First-principles data

At the DFT-r2SCAN level, an H atom (of a hydroxyl; nearest O at 0.981 and 1.90 Å; its O has In at 2.14 Å (which has 6 O), Zn at 2.21 Å (6 O)) at interstitial H (charge +1; as a hydroxyl; nearest metals Zn at 2.5 Å, Zn at 2.5 Å, In at 2.6 Å, In at 2.8 Å and In at 3.1 Å) in amorphous InGaZnO4 (remark: such values missed their lab check, which had only other elements; a learned potential made the glass; includes a lasting rearrangement of the glass) shows a quadrupole coupling C_Q of ²H of 0.246 MHz and a field-gradient asymmetry η of 0.09.